formula & space group & system & functional & remark & result \\
\hline
Ta2MoRh & No. 225 & - & r2SCAN & - & superconducting transition temperature for μ* = 0.10 7.0 K; superconducting transition temperature for μ* = 0.16 3.9 K \\
Ca3PtO6 & No. 148 & 600 K & r2SCAN & metallic, and in good metals electrons carry most of the heat; the lattice part leaves out scattering by electrons, so may be too high & lattice thermal conductivity along the a axis 3.4 W m-1 K-1; lattice thermal conductivity κl in the b direction 3.4 W m-1 K-1; κ_lat (c axis) 3.1 W m-1 K-1 \\
Bi2MgTe4 & R-3m & - & HSE06 & - & ε_inf 14.1; index of refraction (n) 3.75; refractive index anisotropy (Δn) 0.650; sub-bandgap reflectance 0.335; electronic polarizability 44.8 Å³ per formula unit \\
Cu2CdSiSe4 & No. 121 & conduction electrons & HSE06 + SOC & - & S at carrier concentration 1e+18 cm⁻³ and T = 900 K -392 μV K⁻¹; S at carrier concentration 1e+19 cm⁻³ and T = 900 K -206 μV K⁻¹; S at carrier concentration 1e+20 cm⁻³ and T = 900 K -83 μV K⁻¹ \\
Pr2ThS5 & Pnma & - & r2SCAN & - & rms vibrational amplitude of praseodymium along a single axis at T = 298 K 0.085 Å; rms vibrational amplitude of thorium along a single axis at T = 298 K 0.076 Å; rms vibrational amplitude of sulfur along a single axis at T = 298 K 0.089 Å \\
YCuSe2 & No. 156 & 300 K & r2SCAN & - & third-order anharmonic force in classically sampled thermal configurations as a percent of the harmonic force 22; Γ_4ph as a percentage of Γ_total for heat-carrying phonons 10; Wigner coherence term as a percentage of total κL 4 \\
Mn6OF11 & Cm & - & r2SCAN+U and HSE06 & - & ε_inf 2.71; ionic dielectric constant 5.43; index of refraction (n) 1.65; refractive index anisotropy (Δn) 0.210; sub-bandgap reflectance 0.060; electronic polarizability 19.9 Å³ per formula unit \\
Ba3Hf2O7 & No. 139 & valence-band holes & r2SCAN + SOC & - & S at carrier concentration 1e+18 cm⁻³ and T = 600 K 818 μV K⁻¹; S at carrier concentration 1e+19 cm⁻³ and T = 600 K 619 μV K⁻¹; S at carrier concentration 1e+20 cm⁻³ and T = 600 K 421 μV K⁻¹; S at carrier concentration 1e+21 cm⁻³ and T = 600 K 227 μV K⁻¹ \\
Sr6TiRu2O12 & No. 12 & - & r2SCAN & - & enthalpy of formation -2.69 eV per atom \\
CuGa5S8 & No. 111 & conduction electrons & r2SCAN + SOC & - & S at carrier concentration 1e+18 cm⁻³ and T = 300 K -312 μV K⁻¹; S at carrier concentration 1e+19 cm⁻³ and T = 300 K -136 μV K⁻¹; S at carrier concentration 1e+20 cm⁻³ and T = 300 K -66 μV K⁻¹ \\
Y6ScSe8 & No. 225 & - & r2SCAN & - & electron–phonon mass-enhancement parameter λ 0.42; relative contribution of the three lowest phonon branches to λ 5 %; critical temperature for superconductivity 0.38 K; Tc^aniso 0.58 K; critical temperature Tc estimated with McMillan's equation 0.42 K; critical temperature Tc estimated with the Allen–Dynes equation 0.43 K \\
Ag3PSe4 & No. 218 & - & r2SCAN & - & E_above_hull 31 meV per atom; cohesive energy 2.90 eV per atom; density ρ 5.82 g cm⁻³ \\
Tm2Pd2Pb & No. 127 & - & r2SCAN & - & room-temperature resistivity 25.0 uOhm cm \\
YBi3V4O16 & No. 21 & - & r2SCAN & - & refractive index for polarisation parallel to the a-axis 2.423; refractive index nb (E ∥ b) 2.133; refractive index for light polarized along the c axis 2.131 \\
Y2MnS4 & No. 227 & 300 K & r2SCAN & - & median free path ℓ of the phonons that carry heat 130 nm; median speed of heat-carrying phonons 2.6 km s⁻¹; median heat-carrier lifetime 53 ps \\
Sn(PO4)F & No. 62 & - & r2SCAN & - & upper limit of the phonon spectrum 1204 cm-1; highest zone-centre LO frequency 1204 cm-1; average phonon frequency 465 cm-1; equivalent Debye temperature for the first phonon frequency moment 893 K; width of the widest forbidden frequency range between phonon bands 363 cm-1; zero-point energy 86.6 meV per atom \\
Ba2SrTeO6 & C2/m & at 300 K & r2SCAN & - & 50% quantile of the κL-weighted phonon frequency distribution for a 100 nm grain size 112 cm-1; 90% quantile of the κL-weighted phonon frequency distribution for a 100 nm grain size 415 cm-1 \\
BaSrTa2O7 & No. 71 & 600 K & r2SCAN & - & median group speed of heat-carrying modes in the direction of best heat conduction 2.1 km s⁻¹; median lifetime of phonons carrying heat along the best-conducting direction 1.5 ps \\
Na3Y2ScSe6 & C2/m & at 300 K & r2SCAN+rVV10 & - & lattice thermal conductivity along the a axis 4.5 W m-1 K-1; lattice thermal conductivity κl in the b direction 4.0 W m-1 K-1; κ_lat (c axis) 2.1 W m-1 K-1 \\
Ba3Al2F12 & Pnnm & at 300 K & r2SCAN & - & 50% quantile of the κL-weighted phonon frequency distribution for a 100 nm grain size 43 cm-1; 90% quantile of the κL-weighted phonon frequency distribution for a 100 nm grain size 310 cm-1 \\
ordered Sn0.75Ge0.25Se & No. 6 & - & r2SCAN+rVV10 and r2SCAN & - & 11 component of the elastic stiffness tensor in Voigt notation 35.3 GPa; 12 component of the elastic stiffness tensor in Voigt notation 31.8 GPa; 13 component of the elastic stiffness tensor in Voigt notation 15.8 GPa; 22 component of the elastic stiffness tensor in Voigt notation 78.8 GPa; 23 component of the elastic stiffness tensor in Voigt notation 12.4 GPa; 33 component of the elastic stiffness tensor in Voigt notation 54.8 GPa \\
lithium alanate (LiAlH4) & No. 88 & - & r2SCAN+rVV10 & - & mean force-constant self-term for Li 24 N/m; mean force-constant self-term for Al 246 N/m; mean force-constant self-term for H 81 N/m \\
YSc3O6 & Ia-3 & holes & r2SCAN + SOC & - & S at carrier concentration 1e+18 cm⁻³ and T = 900 K 822 μV K⁻¹; S at carrier concentration 1e+19 cm⁻³ and T = 900 K 623 μV K⁻¹; S at carrier concentration 1e+20 cm⁻³ and T = 900 K 425 μV K⁻¹; S at carrier concentration 1e+21 cm⁻³ and T = 900 K 226 μV K⁻¹ \\
CaGd2O4 & No. 227 & 300 K & r2SCAN & - & phonon frequency below which 50% of the heat is carried 44 cm-1; phonon frequency below which 90% of the heat is carried 99 cm-1 \\
spinel trizirconium tetranitride & - & - & r2SCAN & - & vibrational contribution to the free energy at 50 K 67 meV per atom; vibrational contribution to the free energy at 100 K 66 meV per atom; vibrational contribution to the free energy at 200 K 57 meV per atom; vibrational contribution to the free energy at 298 K 42 meV per atom; vibrational contribution to the free energy at 600 K -42 meV per atom; vibrational contribution to the free energy at 1000 K -209 meV per atom \\
perovskite LaZrO2N & - & - & r2SCAN & - & mean force-constant self-term for La 160 N/m; mean force-constant self-term for Zr 307 N/m; mean force-constant self-term for O 157 N/m; mean force-constant self-term for N 176 N/m \\
Sr2MgCrN4 & No. 59 & - & r2SCAN & - & highest LO frequency of the IR-active modes 951 cm-1 \\
Na4B2O5 & No. 15 & - & r2SCAN & - & mean force-constant self-term for Na 63 N/m; mean force-constant self-term for B 623 N/m; mean force-constant self-term for O 321 N/m \\
divanadium pentoxide (V2O5) & No. 12 & - & r2SCAN+rVV10 & - & mean force-constant self-term for V 621 N/m; mean force-constant self-term for O 268 N/m \\
Sc3GaO6 & No. 36 & valence-band holes & r2SCAN + SOC & - & S at carrier concentration 1e+18 cm⁻³ and T = 900 K 789 μV K⁻¹; S at carrier concentration 1e+19 cm⁻³ and T = 900 K 591 μV K⁻¹; S at carrier concentration 1e+20 cm⁻³ and T = 900 K 395 μV K⁻¹; S at carrier concentration 1e+21 cm⁻³ and T = 900 K 214 μV K⁻¹ \\
ordered SnSe1.5S0.5 & No. 2 & valence-band holes & HSE06 + SOC & - & S at carrier concentration 1e+18 cm⁻³ and T = 600 K 743 μV K⁻¹; S at carrier concentration 1e+19 cm⁻³ and T = 600 K 545 μV K⁻¹; S at carrier concentration 1e+20 cm⁻³ and T = 600 K 348 μV K⁻¹; S at carrier concentration 1e+21 cm⁻³ and T = 600 K 155 μV K⁻¹ \\
monoclinic lanthanum scandium borate & No. 15 & - & r2SCAN & - & highest LO frequency of the IR-active modes 1426 cm-1 \\